crystal; symmetry; system; theory; distance between W and its closest neighboring atom at the core, charge 0 [Å]; net atomic charge of W at the dislocation core from Löwdin population analysis, charge state 0 [e]; Hirshfeld-projected atomic moment of tungsten at the dislocation core for defect charge 0 [Bohr magnetons]; distance of the lowest-energy site from the dislocation core centre, charge state 0 [Å]; percentage excess in Voronoi volume, in the pristine core, at its preferred site in charge state 0 [%]
hexagonal SiC; No. 186; tungsten on the silicon sublattice at the Si core of a basal 90° Shockley partial, 4H polytype, Burgers vector 1/3⟨1-100⟩, line along ⟨11-20⟩, glide plane (0001), core structure: glide set, with the double-period reconstruction, one defect per 12.3 Å of line; r²SCAN; 2.05; 1.03; 1.32; 2.1; 8.1